Simulation summary

| compound | system | method | remark | result |
|---|---|---|---|---|
| CH<sub>3</sub>CHCH<sub>3</sub> adsorbed on the W(110) surface | - | r2SCAN+rVV10//rev-vdW-DF2 | the same calculation in rev-vdW-DF2 missed its lab check | formation energy (against CH4(g) and H2(g)) 1.29 eV |
| CH<sub>3</sub>C(CH<sub>3</sub>)N on the mixed aluminum/nickel-terminated NiAl (110) surface | - | optB88-vdW//rev-vdW-DF2 | the same calculation in rev-vdW-DF2 missed its lab check | formation energy (against CH4(g), NH3(g) and H2(g)) 1.94 eV |
| interstitially incorporated O<sub>2</sub> molecule in underdense amorphous InGaZnO<sub>4</sub> (density 5.53 g cm⁻³) | void-adjacent site, q = 0 geometry: triplet O<sub>2</sub>, no metal bond on one O, d(O–Zn) = 2.38 Å for the other, E<sub>F</sub> = E<sub>CBM</sub>, referenced to gas-phase O<sub>2</sub> | HSE06 | a learned potential made the glass; not checked against measurements, and a related check on crystals missed; without dispersion; one site in one model | formation energy (charge 0) 1.07 eV; formation energy (charge -1) 0.51 eV; formation energy (charge -2) 0.34 eV |
| CH<sub>3</sub>CH<sub>2</sub>CH<sub>2</sub>C adsorbed on θ-CuAl<sub>2</sub>(001) with Al termination | - | r2SCAN+rVV10//rev-vdW-DF2 | the same calculation in rev-vdW-DF2 missed its lab check | formation energy (against CH4(g) and H2(g)) 2.95 eV |
| substitutional N at the O site in amorphous Ga<sub>2</sub>O<sub>3</sub> | replacing O that was bonded to Ga at 1.86, 1.94, 2.05 and 2.08 Å, Fermi energy at the conduction band edge, with respect to ½N<sub>2</sub> and ½O<sub>2</sub> | r2SCAN | a learned potential made the glass; not checked against measurements, and a related check on crystals missed; one site in one model | formation energy (charge +1) 5.64 eV; formation energy (charge -1) 3.36 eV |
| CH<sub>2</sub>CH<sub>2</sub>CHCHCH ring adsorbed on Mo(321) | - | rev-vdW-DF2 | this method missed its lab check | formation energy (against CH4(g) and H2(g)) 3.09 eV |
| CHCHCHCHCO adsorbed on Co(0001) | - | RPBE//rev-vdW-DF2 | the same calculation in rev-vdW-DF2 missed its lab check | formation energy (against CH4(g), H2O(g) and H2(g)) 7.60 eV |
| O vacancy in the vicinity of the a-In<sub>3</sub>GaZn<sub>2</sub>O<sub>8</sub>/a-Al<sub>2</sub>O<sub>3</sub> interface | 2.8 Å deep in a-In<sub>3</sub>GaZn<sub>2</sub>O<sub>8</sub> from interface 2, bonded to 1 Ga, 1 In and 1 Zn, for E<sub>F</sub> at the valence band edge of a-In<sub>3</sub>GaZn<sub>2</sub>O<sub>8</sub> and O<sub>2</sub> molecules as the reservoir | HISS | one site in one model; includes a wider rearrangement of the stack; not checked against measurements | formation energy (charge 0) 3.68 eV |
| MoF<sub>2</sub> bound to the silicon-terminated (10-11) face of hexagonal-phase MoSi<sub>2</sub> | - | optB88-vdW//rev-vdW-DF2 | the same calculation in rev-vdW-DF2 missed its lab check | formation energy (against Mo(s), HF(g) and H2(g)) -1.70 eV |
| Mo(HBr)N adsorbed on Mo/N-terminated β-Mo2N(001) | - | RPBE//rev-vdW-DF2 | the same calculation in rev-vdW-DF2 missed its lab check | formation energy (against Mo(s), HBr(g), NH3(g) and H2(g)) 1.38 eV |
| AlH(dmap) adsorbed on Cu(111) | dmap: 1-dimethylamino-2-propoxide | optB88-vdW//rev-vdW-DF2 | the same calculation in rev-vdW-DF2 missed its lab check | formation energy (against Al(s), CH4(g), H2O(g), NH3(g) and H2(g)) 1.79 eV |
| molecular N<sub>2</sub> interstitial defect in amorphous InGaO (In/Ga = 1/2) | site: beside a void, form at q = 0: N<sub>2</sub> molecule, metal bonds: In at 2.56 Å on the first N, none on the second N, E<sub>C</sub> − E<sub>F</sub> = 0 eV, reference: N<sub>2</sub>(g) | HISS | a learned potential made the glass; not checked against measurements; without dispersion; one site in one model | formation energy (charge 0) 1.11 eV |
| atomic Al adsorbed on Ru(10-15) | - | r2SCAN+rVV10//rev-vdW-DF2 | the same calculation in rev-vdW-DF2 missed its lab check | formation energy (against Al(s)) -1.97 eV |
| CH<sub>3</sub>C(CH)O adsorbed on the (111) facet of NiSi<sub>2</sub> with Si as the terminating layer | - | optB88-vdW//rev-vdW-DF2 | the same calculation in rev-vdW-DF2 missed its lab check | formation energy (against CH4(g), H2O(g) and H2(g)) 2.16 eV |
| CHCNC adsorbed on Al/Ir-terminated IrAl(110) | - | r2SCAN+rVV10//rev-vdW-DF2 | the same calculation in rev-vdW-DF2 missed its lab check | formation energy (against CH4(g), NH3(g) and H2(g)) 5.85 eV |
| interstitial F in amorphous In-Ga-Zn oxide (In:Ga:Zn = 4:2:3) | at a site where it rests at charge -1 as a fluoride ion, with F bonded to Zn at 2.01 Å, In at 2.35 Å, Zn at 2.46 Å, Fermi level at the conduction band minimum, against ½F2 | HSE06 (relaxed in HSE06) | a learned potential made the glass; not checked against measurements; one site in one model | formation energy (charge -1) -2.54 eV |